First-principles data

formula; space group; case; method; E_f [eV/atom]; experimental value
Cs2HgO2; I4/mmm, No. 139; -; r²SCAN; -1.16; -
B20 RuGe; P213; -; r2SCANh; -0.36; -
åkermanite (Ca2MgSi2O7); -; -; HSE06; -3.08; formation enthalpy = -3865.6 kJ/mol (akermanite, 298 K, calorimetry)
Mn2AlCr3Se8; R-3m, No. 166; -; r2SCAN+rVV10; -0.91; -
Cu2HgSnTe4; I-42m; -; r²SCAN; -0.19; -
Ag3CuTa12O32; P2, No. 3; spin-paired calculation; HSE06; -2.58; -
LaYO2(O2); P21/m, No. 11; -; r²SCAN; -3.11; -
Lu8Bi7TeO32; C2; -; r2SCANh; -2.17; -
AgGaTeSe; I212121, No. 24; -; HSE06+D3; -0.41; -
In2SnTe; P4/nmm; -; r²SCAN; -0.03; -
LiMg6Cu; I4/mmm, No. 139; -; r²SCAN; -0.04; -
SrCoAl4; Cmcm, No. 63; -; r²SCAN; -0.23; -